Simulation summary

DFT-PBEsol predicts that PtNiGe2 (Pmc21) has a density of states within about 0.4 eV of the Fermi energy of 0.307 states/eV per atom. PBE+D3(BJ) gives HfTiSe₂S₂ (P3m1) a heat of formation of -1.4 eV atom⁻¹. DFT-PBE gives NaAgCl₂ (P4/mmm) (periodic 1/1 multilayer) a volume of 23 Å³ per atom. PBE+rVV10L predicts that a nanosheet of HfSeTe (2L, parallel, top-layer Te over bottom-layer Se) (remark: doubtful) has a work function φ of 4.8 eV.